Calculated properties

| Compound | Symmetry | Method | Remark | Conduction-band effective mass [m₀] |
|---|---|---|---|---|
| TiZrSnS6 | R3 | r2SCAN+rVV10 | - | 0.77 |
| C6H6N2OS2 | P21 | r2SCAN+D3(BJ) | doubtful | 8.19 |